First-principles data

Formula, Space group, System, Theory, Remark, Result
Mg₈LaSb₆, "R3̄, #148", "Pb at the Sb position (Pb_Sb), 1 of 12 replaced", HSE06, doubtful, DOS within ~0.4 eV of EF 0.162 states/eV per atom
Hf4TiC2N3, Immm, -, LDA, -, computed band gap 0.00 eV
Cu2ZnSiSe4, Pmn21, "B substituting for Si, 1 in 4", SevenNet-l3i5 (machine-learned potential), -, substitutional energy 1.10 eV
dinickel boride, "I4/mcm, #140", "Hf at the Ni position (Hf_Ni), 1 of 16 replaced", HSE06, doubtful: it includes the strain energy of another functional's geometry, substitutional energy -0.69 eV
PtNiAl₃, "P3m1, #156", "neutral Al vacancy (V_Al) (site 6 of 9), 45-atom host supercell, chemical potentials taken from the elemental phases", HSE06, doubtful: it includes the strain energy of another functional's geometry, E_form 3.04 eV
Ti₂VGe₆, "C222, #21", "(001)-oriented surface, 6.7 Å thick film", HSE06, -, computed band gap 0.00 eV
Th4N2Bi2SO, C222, -, OFR2, -, ΔEf -1.83 eV atom⁻¹
Ca3Au2Zn9, C2/m, "neutral Ca vacancy (next to 2 Au and 14 Zn), 28-atom cell", r²SCAN, -, DOS within ~0.4 eV of EF 0.372 states/eV per atom
Ti₄Nb₄Mo₄Co₃Cu, "P4̄3m, #215", -, optB88-vdW, doubtful: it includes the strain energy of another functional's geometry, alloy formation enthalpy from the F4̄3m parent compounds TiNbMoCo and TiNbMoCu 9.658 meV/atom
NiPS, "P2₁/c, #14", "(100)-oriented surface, 11.0 Å thick film", r2SCAN+rVV10, -, work function 5.09 eV
CaPd₂Ag₄, "I4/mmm, #139", "neutral Ag vacancy (V_Ag), 28-atom host supercell, chemical potentials taken from the elemental phases", MACE-MPA-0 (machine-learned potential), -, E_form 0.49 eV
VHfNbC₃, "P3m1, #156", "(112̄0)-oriented surface, 9.4 Å thick film", HSE12s, doubtful: it includes the strain energy of another functional's geometry, surface energy 3.40 J/m2